Calculated properties

Q: What does r2SCAN+D3(BJ) give for trigonal Ga4Tl4S3Se5 (space group P3m1, no. 156) ((0001) plane strained biaxially by -1%)?
A: The calculated E_g is 0.51 eV.